Calculated properties

## TaSe2H (space group R3m)
LDA results
total (electronic + ionic) dielectric constant: 11.3

## BeCd3SeTe3 (space group Pmm2)
r²SCAN results
total (electronic + ionic) dielectric constant: 12.5

## orthorhombic ordered Ge0.2Si0.8C (space group Imm2)
GGA-PBEsol results
remark: doubtful
total (electronic + ionic) dielectric constant: 10.6

## rhombohedral cadmium sulphide (space group R3m)
r²SCAN results
total (electronic + ionic) dielectric constant: 9.0
experimental value: CdS (P63mc): static permittivity 9.02 (300 K, for shear acoustic mode)

## wurtzite magnesium selenide
r²SCAN results
total (electronic + ionic) dielectric constant: 6.7

## rhombohedral TaLi3S3Te (space group R3m)
GGA-PBEsol results
total (electronic + ionic) dielectric constant: 4.4

## Zn2AlIn3O8 (space group R-3m)
r2SCAN+D4 results
total (electronic + ionic) dielectric constant: 10.7

## rhombohedral ordered TiPtGe0.5Si0.5 (space group R3m), -1% (0001) biaxial strain
r²SCAN results
total (electronic + ionic) dielectric constant: 21.7

## B4P2AsSb (space group P-4m2)
GGA-PBEsol results
remark: doubtful
total (electronic + ionic) dielectric constant: 10.7

## rhombohedral BiAlO3 (space group R3c), +6.75% shear strain between [1-100] and [11-20]
r²SCAN results
total (electronic + ionic) dielectric constant: 49.0
experimental value: unstrained BiAlO3 (rhombohedral, R3c): static permittivity 94.2 (ceramic, 298 K)

## tetragonal ordered AlAs0.5Sb0.5 (space group I-42d)
GGA-PBEsol results
remark: doubtful
total (electronic + ionic) dielectric constant: 12.7

## Na2InGaSe4 (space group I-4)
r²SCAN results
total (electronic + ionic) dielectric constant: 8.2

## Al5P2AsN2 (space group I-4m2), at 3 GPa
GGA-PBEsol results
total (electronic + ionic) dielectric constant: 12.6

## Ag2AlGaS4 (space group I-4)
GGA-PBEsol results
total (electronic + ionic) dielectric constant: 9.2

## orthorhombic barium magnesium oxide (BaMg2O3) (space group Immm), under an applied pressure of 12 GPa
r²SCAN results
total (electronic + ionic) dielectric constant: 12.0

## orthorhombic ordered Na2AgBr0.5Cl2.5 (space group Cmmm)
r²SCAN results
total (electronic + ionic) dielectric constant: 7.6